Compound, System, Theory, Remark, Harmonic vibrational wavenumber ν̃ [cm-1]
"NH2/NH-terminated β-Si3N4(0001) (6.0 NH2 nm⁻², 6.0 NH nm⁻²)", "band of the N-H stretch of weakly hydrogen-bonded NH bonded to two Si (one mode per cell) at the reacting site after the step N-H* + SiH2I2 → N-SiH2I* + HI, supercell cross-section 1.5 nm²", PBEsol, such values missed their lab check in r2SCAN+rVV10; the product may have lower forms, 3321